Simulation summary

When Mg2 N2 Ni3 Pd3 (space group P4mm, tetragonal) is calculated with r²SCAN, the density of states within about 0.2 eV of the Fermi level is 0.603 states/eV per atom.

We ran HSE06@PBE on LaLuAl2O6 (space group Imm2) and found that its theoretical band gap is 6.54 eV.